| compound | case | method | remark | ligand-uptake reaction energy [eV] |
|---|---|---|---|---|
| (010) surface of fluorinated β-Ga$_2$O$_3$, 11.6 F atoms/nm² | reaction Ga(NH3)* + NH3(g) → Ga(NH3)2* at a top Ga atom (originally bonded to 3 F and 2 O), cell area 1.37 nm² | r2SCAN+rVV10 | not checked against measurements; a state may be metastable; the surface is metastable, as it has a lower form | -0.37 |
| uncovered amorphous Al$_2$O$_3$ surface | reaction Al(CF3COO)* + CF3COOH(g) → Al(CF3COO)2* + H* (on O) at a top Al atom (originally bonded to 3 O), cell area 1.11 nm² | rev-vdW-DF2//r2SCAN+rVV10 | not checked against measurements; one patch of a glass that a learned potential made | -2.93 |